tetragonal hafnium dihydride by DFT-r2SCAN (remark: doubtful) => mean carrier speed at the Fermi energy 5.390 10⁵ m/s